Calculated properties

Task: estimate the r2SCAN+rVV10 result for a top Zr atom (originally bonded to 6 F) carrying 2 I (the surface has 2 F fewer) on (-111) crystal plane of beta-phase ZrF4, as a surface (1.80 nm² cell).
Answer: Bader atomic charge of Zr 2.59 e, total ligand charge by Bader partitioning -0.94 e, outward relaxation of the Zr atom 0.16 angstrom, shortest surface bond of the Zr atom 2.06 angstrom and number of surface atoms still bonded to the Zr atom 4

Task: estimate the r2SCAN+rVV10 result for a top Zr atom (originally bonded to 6 F; already out on the surface, 6.4 Å from its lattice site) carrying 1 CH3 (the surface has 1 F fewer) on F-covered monoclinic ZrO2(-111), 18.0 F atoms/nm² (in a rebuilt form of the surface, 1.33 nm² cell) (remark: includes a rearrangement of the surface; the surface has many rebuilt forms, and lower ones may exist; the surface is metastable, as it has a lower form).
Answer: Bader atomic charge of Zr 2.64 e, total ligand charge by Bader partitioning -0.38 e, outward relaxation of the Zr atom -2.68 angstrom, shortest surface bond of the Zr atom 2.04 angstrom and number of surface atoms still bonded to the Zr atom 7